TcMo₂PaIn₁₇O₃₆ (space group P1); r2SCAN; calculated band gap: 1.01 eV
Ti4WGe5Sb5 (space group P4/n); r2SCAN; density: 8.02 g/cm³; energy above competing phases: 26 meV/atom; cohesive energy: 4.26 eV/atom; states at Fermi level: 0.34 per eV per atom
Y₁₃N₁₅ (space group Cmmm); r2SCAN; calculated band gap: 0.33 eV
ZnCuHf₂Ge₂ (space group Pmc2₁); r2SCAN; volume: 16.2 Å³/atom
InSc₃O₂(101) (space group Pmmn); r2SCAN; surface energy: 0.98 J/m2
Ni₂Zr₃Sc₃ (space group Cm); r2SCAN; density: 5.44 g/cm³; energy above competing phases: 50 meV/atom; cohesive energy: 5.03 eV/atom; states at Fermi level: 1.11 per eV per atom
LiInS2 (space group Pna21); r2SCAN+rVV10; density: 3.42 g/cm³; energy above competing phases: -47 meV/atom; cohesive energy: 3.73 eV/atom; vs experiment: density = 3.54 g/cm³ (orthorhombic)
RbSbO₃ (space group P6₃22); r2SCAN+rVV10; volume: 16.3 Å³/atom
Ca₃Ge₇Si₅O₂₇ (space group P1); HSE06; calculated least direct gap: 5.56 eV; calculated band gap with spin-orbit coupling: 5.54 eV; density: 4.05 g/cm³; energy above competing phases: 60 meV/atom
Sr₂GeVO₆(114) (space group I4/mmm); r2SCAN; surface energy: 1.05 J/m2
NbCl5 (space group C2/m); G0W0 with spin-orbit coupling; calculated band gap: 4.19 eV; vs experiment: band gap = 2.7 eV
Be₇Co₄Ti₃Si (space group Immm); r2SCAN; bulk modulus: 170 GPa